DFT results

free-standing rutile (P42/mnm) GeO2(110) slab with 4 cation layers, 2×1 cell, with 1 × (O replaced by 2 Cl) on each face per 36 Å² cell by r2SCAN+rVV10 (remark: not checked against measurements) => mean bond length of O bound to 3 cations (at the surface) 1.90 Å, mean Bader charge of O bound to 3 cations (at the surface) -1.27 e
gas-phase protolysis MoHCp(CO)3 + HCOOH → Mo(HCOO)Cp(CO)3 + H2 by ωB97X-D3(BJ) => Mo-H distance (reacting bond in the first reactant) 1.70 Å, Mo-H Mayer bond order (reacting bond in the first reactant) 0.72, Hirshfeld charge on the Mo in the first reactant 0.30 e, H-O distance (reacting bond in the second reactant) 0.97 Å, H-O Mayer bond order (reacting bond in the second reactant) 0.95